Computed values

Within PW91, the (001) face of CoIrSi2 (P21, No. 4) (d_slab = 4.6 Å) (remark: doubtful: the k-mesh, or the interpolation on it, may be too coarse) is found to have a work function of 4.76 eV.
Within DFT (PBE), the (111) face of CoSr2H6 (Fm-3m, No. 225) (d_slab = 4.3 Å) is found to have a work function of 1.34 eV.
Within DFT (PBEsol), the (11-20) surface of VWCN (R3m) (7.5 Å film) is found to have a work function of 4.31 eV.
The (11-20) face of δ′-NbN (d_slab = 5.9 Å) was studied in DFT (PBE), where its work function equals 3.53 eV. When NbN (phase not stated) is measured, the work function is 3.92 eV.
Within PBE+D3(BJ), a two-dimensional crystal of WSSe (R3m, No. 160) (number of layers: 4) (remark: doubtful) is found to have a work function of 5.61 eV.
The (110) surface of HfTiN (Pmn21) (8.0 Å film) was studied in DFT (PBEsol), where its work function equals 3.14 eV.
Within DFT (PBE), the (110) face of TaTiSi4 (F222, No. 22) (d_slab = 4.2 Å) is found to have a work function of 4.08 eV.
The (010) face of NiPdCoFe3 (Amm2, No. 38) (d_slab = 5.6 Å) was studied in DFT (PBE), where its work function equals 4.64 eV.